According to DFT (LDA), Zr₅Pb₃O [P6₃/mcm] has a N(E) within ~0.4 eV of E_F of 0.566 states/eV per atom.